r2SCAN+D4 predicts that MgCd2ZnSe4 (R3m, #160) has a total (electronic + ionic) dielectric constant of 9.0.

r2SCAN meta-GGA gives KCd2InSe4 (I-42m) (remark: doubtful) a total (electronic + ionic) dielectric constant of 10.1.